First-principles data

- MnFe2Al (space group I4/mmm), Cu substituting for Mn, 1 in 8: GGA-PBEsol lattice constant a 3.963 Å, c lattice constant 5.595 Å, average bond length at the dopant site (8 nearest neighbors) 2.446 Å, volumetric strain based on volume per atom 0.288 %
- InGaPAs (space group P3m1), Pb substituting for In, 1 in 9: PBEsol+D3(BJ) (remark: doubtful: it includes the strain energy of another functional's geometry) ΔE_sub 1.43 eV